DFT results

At the HSE06 on r2SCAN+rVV10 geometries level, a Pca2_1 HfO2 (001) slab in vacuum (4 cation layers) (polar axis c, with 1 × (OH⁻ added on the positive face and H⁺ added on the negative face) per 26 Å² cell) (remark: this method missed its lab check; sensitive to the arrangement of H; the k-mesh can miss a band edge) shows an E_vac − E_VBM(bulk) at the positive polar surface of 7.74 eV and a bulk-referenced IP on the negative side of the polarization of 7.74 eV. At the r2SCAN+rVV10 level, an isolated slab with 6 metal-atom layers built from bulk P21/c ZrO2 in the (011) orientation (bare) (remark: the same calculation in HSE06 missed its lab check; the k-mesh can miss a band edge) shows an IP (bulk VBM, average of both sides) of 6.28 eV.